Calculated properties

Task: estimate the PBEsol result for Rb3CoH6 [Fm-3m].
Answer: B_0 26 GPa

Q: What does vdW-DF-cx give for Sr2MgPd4Sb3 [P-4m2]?
A: The mean density of states in a window of roughly ±0.2 eV centred on E_F is 0.420 states/eV per atom.

Q: What does SevenNet-0 (machine-learned potential) give for calcium orthogermanate [#14] (remark: without LO-TO splitting)?
A: The highest phonon wavenumber at q = 0 (without LO–TO splitting) is 772 cm-1.

Task: estimate the EAM (force field) result for TiW [I41/amd].
Answer: volume per atom 17 Å3/atom

Task: estimate the HSE06 result for Cs2SnClBr5 [I4mm].
Answer: heat of formation -1.5 eV atom⁻¹

Q: What does HSE03 give for Ba3Mg2Cu2As4 [P-3m1]?
A: The energy at which optical absorption first reaches 10 per micrometre is 1.873 eV, the optical reflectivity at a wavelength of 589 nm is 38.49 %, the refractive index n (λ = 589 nm) is 4.027, the imaginary part of the refractive index at 589 nm is 0.959, the refractive index n (λ = 193 nm) is 1.353 and the imaginary part of the refractive index at 193 nm is 2.171.

Task: estimate the OFR2 result for Ni5PdPt4 [#123] (remark: doubtful: it includes the strain energy of another functional's geometry).
Answer: heat of formation -0.1 eV atom⁻¹

Q: What does HSE06 give for Cu2MgSiS2Se2 [#5]?
A: The m_e* is 0.22 mₑ.

Q: What does r2SCAN give for RhSbS [Pmn21] (-1.5% uniaxial strain along [100])?
A: The lattice constant a is 3.759 angstrom, the lattice constant b is 5.019 angstrom, the c-axis length is 6.087 angstrom, the mass density is 7.425 g/cm³, the mean distance to the closest neighbouring atom is 2.457 angstrom and the minimum first-shell distance around Sb is 2.519 angstrom.
When unstrained RhSbS (pyrite type, P213) is measured, the density is 7.79 g/cm³ (298 K, ordered, X-ray density).

Q: What does HSE06 give for NiPtCo2Si2 [#115]?
A: The heat of formation is -0.3 eV atom⁻¹.

Q: What does HSE06 give for BaCuPTe4 [I-4]?
A: The m_e* is 1.14 mₑ.

Task: estimate the PBEsol result for Al7Ti2Pt5 [#65].
Answer: mean density of states in a window of roughly ±0.4 eV centred on E_F 0.449 states/eV per atom